Simulation summary

Compound, Case, Functional, Remark, Initial-state O 1s core-level shift (CLS) from the mean O binding energy in the defect-free film [eV], Change in the atom's initial-state O 1s binding energy on introducing the defect [eV]
amorphous InGaZnO₄ (a-InGaZnO₄), "O atom (bonded to 1 In, 1 Ga and 2 Zn; 3.05 Å from the defect) at an O vacancy (charge +2; the missing O was bonded to 2 Ga and 1 Zn; nearest metals Ga at 2.3 Å, Zn at 2.6 Å, Ga at 3.0 Å, Ga at 3.4 Å and Zn at 3.4 Å)", r2SCAN, "not checked against measurements; a learned potential made the glass; without the cell's charged background, about 0.2 eV higher per unit of positive charge; with the core hole its sign may differ", 0.37, 0.33